Computed values

| formula | space group | system | functional | remark | result |
|---|---|---|---|---|---|
| V2S3 | R-3c | at 4 GPa | GGA-PBEsol | without LO-TO splitting | highest-frequency Γ mode without LO–TO splitting 463 cm-1 |
| Mn1 Sb1 Ti1 | P4/nmm | - | HSE06 hybrid DFT | - | DOS within ~0.2 eV of E_F 0.263 states/eV per atom |
| Al4 Ca1 | I4/mmm | - | LAK | - | DOS within ~0.2 eV of E_F 0.256 states/eV per atom |
| Bi3 Cd1 N1 | Pm-3m | - | TM | - | DOS within ~0.2 eV of E_F 0.587 states/eV per atom |
| Au1 La1 S1 Sr1 Te2 | Cmcm | +0.8% isotropic strain within the (001) plane | r2SCAN+rVV10 | - | theoretical minimum direct band gap 1.072 eV |
| ordered HgS0.5Se0.5 | I-42d | - | Stillinger-Weber (force field) | - | elastic tensor component C44 25.84 GPa; Poisson's ratio (Voigt–Reuss–Hill average) 0.340; v_L (polycrystal) 3.313 km/s; polycrystalline transverse sound velocity 1.632 km/s; Debye temperature derived from elastic moduli 182.8 K |
| Ag2 Sc1 Se6 Sr2 Y1 | Cm | - | r2SCAN meta-GGA | doubtful | average high-frequency dielectric constant 7.173; isotropically averaged refractive index n(λ → ∞) 2.678 |
| Ba2 La1 O6 Ta1 | R-3 | - | HSE06 hybrid DFT | doubtful: the cell's symmetry or starting geometry may have kept it from a lower structure | softest optical mode frequency at q = 0 (negative if unstable) 31.08 cm-1 |
| SnWMoS6 | Cm | -1% uniaxial strain along [010] | HSE06+D3(BJ) | - | theoretical electronic band gap 0.9 eV |
| Co1 Se2 Ti6 | P-62m | - | r2SCAN meta-GGA | - | a-axis lattice constant 6.915 angstrom; unit-cell parameter c 3.350 angstrom; calculated density 6.034 g/cc; average nearest-neighbor distance ⟨d_NN⟩ 2.544 angstrom |
| Ac1 Cs1 S1 Se1 | P2/m | - | PET-OMat-S (machine-learned potential) | - | enthalpy of formation -1.8 eV atom⁻¹ |
| ordered In0.5Ga0.5P0.5Sb0.5 | Pmm2 | +3% isotropic strain within the (100) plane | GGA-PBEsol | - | E(ε) − E(0) 17.15 meV atom⁻¹; average in-plane stress (σ_xx + σ_yy)/2 (tensile > 0) 3.208 GPa |